First-principles data

[GGA-PBEsol] CuAuCdGeTe4 (I-4): elastic constant C44 = 24.97 GPa, Poisson's ratio (Hill average) = 0.347, longitudinal speed of sound in a polycrystal = 3.373 km/s, transverse speed of sound in a polycrystal = 1.633 km/s, elastic Debye temperature = 177.2 K
[PET-OMAD-S (machine-learned potential)] CaO (P63/mmc): elastic constant C44 = 61.29 GPa, Poisson's ratio (Hill average) = 0.328; vs experiment: CaO (Fm-3m): Poisson's ratio = 0.21 (300 K, isotropic average from elastic moduli)
[PET-MAD-S 1.6 (machine-learned potential)] Mg2SnGeAs4 (I-4): elastic constant C44 = 35.23 GPa, Poisson's ratio (Hill average) = 0.298, longitudinal speed of sound in a polycrystal = 4.528 km/s, transverse speed of sound in a polycrystal = 2.427 km/s, elastic Debye temperature = 271.4 K
[LDA] Cs3Ag2I (P4/mmm) (remark: doubtful: it relaxed to a cell whose proportions differ from the given one's by over 8%): elastic constant C44 = 6.68 GPa, Poisson's ratio (Hill average) = 0.257, longitudinal speed of sound in a polycrystal = 2.144 km/s, transverse speed of sound in a polycrystal = 1.226 km/s, elastic Debye temperature = 119.5 K
[PET-OMat-S (machine-learned potential)] Nb2W2RuC5 (P3m1): elastic constant C44 = 139.7 GPa, Poisson's ratio (Hill average) = 0.270, longitudinal speed of sound in a polycrystal = 7.013 km/s, transverse speed of sound in a polycrystal = 3.937 km/s, elastic Debye temperature = 589.1 K
[PET-OMAD-S (machine-learned potential)] Mg2YSi2 (P4/mmm): elastic constant C44 = 36.14 GPa, Poisson's ratio (Hill average) = 0.234, longitudinal speed of sound in a polycrystal = 6.366 km/s, transverse speed of sound in a polycrystal = 3.752 km/s, elastic Debye temperature = 458.7 K
[PET-OMAD-S (machine-learned potential)] K2TaNbO6 (R3m): elastic constant C44 = 42.28 GPa, Poisson's ratio (Hill average) = 0.329, longitudinal speed of sound in a polycrystal = 6.026 km/s, transverse speed of sound in a polycrystal = 3.046 km/s, elastic Debye temperature = 435.5 K
[MACE-MPA-0 (machine-learned potential)] BaPdNiAl (R3m): elastic constant C44 = 15.30 GPa, Poisson's ratio (Hill average) = 0.282, longitudinal speed of sound in a polycrystal = 3.735 km/s, transverse speed of sound in a polycrystal = 2.059 km/s, elastic Debye temperature = 238.8 K
[PET-OMat-S (machine-learned potential)] Hg5SSe4 (I-4): elastic constant C44 = 22.06 GPa, Poisson's ratio (Hill average) = 0.344, longitudinal speed of sound in a polycrystal = 2.884 km/s, transverse speed of sound in a polycrystal = 1.407 km/s, elastic Debye temperature = 151.4 K
[PET-OMAD-S (machine-learned potential)] Y3Ru2Au (P4/mmm): elastic constant C44 = 36.13 GPa, Poisson's ratio (Hill average) = 0.337, longitudinal speed of sound in a polycrystal = 4.061 km/s, transverse speed of sound in a polycrystal = 2.012 km/s, elastic Debye temperature = 247.5 K
[PET-OMat-S (machine-learned potential)] Nb2In (I4/mmm): elastic constant C44 = 73.85 GPa, Poisson's ratio (Hill average) = 0.295, longitudinal speed of sound in a polycrystal = 4.926 km/s, transverse speed of sound in a polycrystal = 2.657 km/s, elastic Debye temperature = 327.4 K
[GGA-PBEsol] SrVF6 (R-3m): elastic constant C44 = 9.34 GPa, largest spin moment on one atom = 0.823 μB, Poisson's ratio (Hill average) = 0.398, longitudinal speed of sound in a polycrystal = 4.443 km/s, transverse speed of sound in a polycrystal = 1.826 km/s, elastic Debye temperature = 264.5 K
[PET-OMAD-S (machine-learned potential)] Ta2NbSi2 (P4/mbm): elastic constant C44 = 120.3 GPa, Poisson's ratio (Hill average) = 0.264, longitudinal speed of sound in a polycrystal = 5.546 km/s, transverse speed of sound in a polycrystal = 3.140 km/s, elastic Debye temperature = 416.9 K
[PET-OMat-S (machine-learned potential)] Fe5Ni3 (R32): elastic constant C44 = 75.49 GPa, Poisson's ratio (Hill average) = 0.390, longitudinal speed of sound in a polycrystal = 5.321 km/s, transverse speed of sound in a polycrystal = 2.260 km/s, elastic Debye temperature = 336.2 K
[PET-OMat-S (machine-learned potential)] aluminum monoxycarbide (P-4m2): elastic constant C44 = 141.1 GPa, Poisson's ratio (Hill average) = 0.222, longitudinal speed of sound in a polycrystal = 9.758 km/s, transverse speed of sound in a polycrystal = 5.831 km/s, elastic Debye temperature = 855.9 K
[SevenNet-0 (machine-learned potential)] Nb2W3Ta4 (P-3m1): elastic constant C44 = 30.84 GPa, Poisson's ratio (Hill average) = 0.431, longitudinal speed of sound in a polycrystal = 4.244 km/s, transverse speed of sound in a polycrystal = 1.478 km/s, elastic Debye temperature = 192.8 K
[PET-OMat-S (machine-learned potential)] Ag2ZnVTe4 (I-4): elastic constant C44 = 13.59 GPa, Poisson's ratio (Hill average) = 0.382, longitudinal speed of sound in a polycrystal = 3.141 km/s, transverse speed of sound in a polycrystal = 1.372 km/s, elastic Debye temperature = 147.2 K
[GFN1-xTB (tight binding)] AuGa2AlAs4 (I-42m): elastic constant C44 = 22.17 GPa, Poisson's ratio (Hill average) = 0.387, longitudinal speed of sound in a polycrystal = 3.661 km/s, transverse speed of sound in a polycrystal = 1.570 km/s, elastic Debye temperature = 184.5 K
[LDA] NbRhGe (F-43m): elastic constant C44 = 95.05 GPa, Poisson's ratio (Hill average) = 0.331, longitudinal speed of sound in a polycrystal = 5.875 km/s, transverse speed of sound in a polycrystal = 2.952 km/s, elastic Debye temperature = 384.6 K
[MACE-MPA-0 (machine-learned potential)] CrReNi8 (P4/m): elastic constant C44 = 146.8 GPa, Poisson's ratio (Hill average) = 0.287, longitudinal speed of sound in a polycrystal = 5.988 km/s, transverse speed of sound in a polycrystal = 3.271 km/s, elastic Debye temperature = 482.4 K
[PET-MAD-S 1.6 (machine-learned potential)] MgZrAu2 (P63/mmc): elastic constant C44 = 36.55 GPa, Poisson's ratio (Hill average) = 0.311, longitudinal speed of sound in a polycrystal = 3.992 km/s, transverse speed of sound in a polycrystal = 2.090 km/s, elastic Debye temperature = 259.3 K
[PET-OMAD-S (machine-learned potential)] Ba2AuCu (R3m): elastic constant C44 = 0.96 GPa, Poisson's ratio (Hill average) = 0.251, longitudinal speed of sound in a polycrystal = 1.627 km/s, transverse speed of sound in a polycrystal = 0.938 km/s, elastic Debye temperature = 92.22 K
[SevenNet-0 (machine-learned potential)] NbPdSi (P63/mmc): elastic constant C44 = 57.74 GPa, Poisson's ratio (Hill average) = 0.371, longitudinal speed of sound in a polycrystal = 5.718 km/s, transverse speed of sound in a polycrystal = 2.589 km/s, elastic Debye temperature = 350.3 K
[PET-OMAD-S+D3(BJ) (machine-learned potential)] zinc metasilicate (R3c): elastic constant C44 = 134.0 GPa, Poisson's ratio (Hill average) = 0.260, longitudinal speed of sound in a polycrystal = 9.038 km/s, transverse speed of sound in a polycrystal = 5.148 km/s, elastic Debye temperature = 841.1 K
[GGA-PBEsol] CaSrSi (F-43m): elastic constant C44 = 14.99 GPa, Poisson's ratio (Hill average) = 0.257, longitudinal speed of sound in a polycrystal = 4.832 km/s, transverse speed of sound in a polycrystal = 2.764 km/s, elastic Debye temperature = 285.6 K
[MACE-MPA-0 (machine-learned potential)] PdNiCuAl (I-4m2): elastic constant C44 = 89.57 GPa, Poisson's ratio (Hill average) = 0.365, longitudinal speed of sound in a polycrystal = 5.115 km/s, transverse speed of sound in a polycrystal = 2.356 km/s, elastic Debye temperature = 336.7 K
[GGA-PBEsol] ReAlPb (I4mm): elastic constant C44 = 113.0 GPa, Poisson's ratio (Hill average) = 0.222, longitudinal speed of sound in a polycrystal = 4.469 km/s, transverse speed of sound in a polycrystal = 2.673 km/s, elastic Debye temperature = 339.7 K
[PET-MAD-S 1.6 (machine-learned potential)] Ga7Sb5As2 (R3m): elastic constant C44 = 28.99 GPa, Poisson's ratio (Hill average) = 0.246, Vickers hardness (empirical estimate) = 4.910 GPa, longitudinal speed of sound in a polycrystal = 4.210 km/s, transverse speed of sound in a polycrystal = 2.443 km/s, elastic Debye temperature = 268.6 K
[SevenNet-l3i5 (machine-learned potential)] AgAuCu2Sn8 (I4/mmm): elastic constant C44 = 1.32 GPa, Poisson's ratio (Hill average) = 0.457
[EAM (force field)] Ta3Cu (P4/mmm): elastic constant C44 = 77.31 GPa, Poisson's ratio (Hill average) = 0.340, longitudinal speed of sound in a polycrystal = 3.707 km/s, transverse speed of sound in a polycrystal = 1.825 km/s, elastic Debye temperature = 239.7 K
[PET-OMat-S (machine-learned potential)] Rb4SeTe (R-3m): elastic constant C44 = 6.70 GPa, Poisson's ratio (Hill average) = 0.302, longitudinal speed of sound in a polycrystal = 2.578 km/s, transverse speed of sound in a polycrystal = 1.373 km/s, elastic Debye temperature = 125.0 K
[MACE-MPA-0+D3(BJ) (machine-learned potential)] RbNbS2 (P-6m2): elastic constant C44 = 40.19 GPa, Poisson's ratio (Hill average) = 0.277, longitudinal speed of sound in a polycrystal = 5.664 km/s, transverse speed of sound in a polycrystal = 3.146 km/s, elastic Debye temperature = 378.4 K